First-principles data

Compound	Functional	Result
WO₃(001)/Ba₃GeO(010)	r²SCAN+rVV10 with HSE06 band edges	ΔEv (WO₃ relative to Ba₃GeO) -2.70 eV; ΔEc (WO₃ relative to Ba₃GeO) -1.62 eV
SrMoO₄(112) (scheelite type)/Ir(111) interface	r²SCAN+rVV10 with HSE06 band edges	electron Schottky barrier 1.68 eV
Na₂PtO₂(011)/Cu₂HgSiTe₄(103)	r²SCAN+rVV10	interface separation energy 0.587 J m⁻²; d_min (film–substrate) 1.96 Å; interface dipole -1.97 eV
Pm-3m CsPbF3(110) on I-42d CuInS2(101)	r²SCAN+rVV10 with HSE06 band edges	ΔEv (CsPbF₃ relative to CuInS₂) -0.251 eV; ΔEc (CsPbF₃ relative to CuInS₂) 1.32 eV